Computed values

According to DFT (LDA), GaAlIn2O6 (R3, rhombohedral) (remark: doubtful: it includes the strain energy of another functional's geometry) has an energy of mixing from InAlO3 and InGaO3 in the R32 structure of -1.180 meV/atom.